Simulation summary

crystal  functional  remark  formation energy (against SiH4(g) and H2(g)) [eV]
SiH3SiHSiH3/NiSi2(111) (Si-terminated)  rev-vdW-DF2  this method missed its lab check  -0.85